DFT results

Calculations on Pb₂B₂O₅ in No. 1 with r²SCAN yield an energy separation between the two highest valence bands of 0.13 eV.